1. EuMg6In2 (P4/mmm): PBEsol+SOC net moment 0.8 μB/atom
2. Pt3Ni2Au (P4/mmm): DFT-LDA net moment 0.3 μB/atom
3. trigonal BaMnZnF6 (No. 149): M05-2X net moment 0.6 μB/atom
4. IrCo2Al3 (P4/mmm): GGA-PBEsol net moment 0.0 μB/atom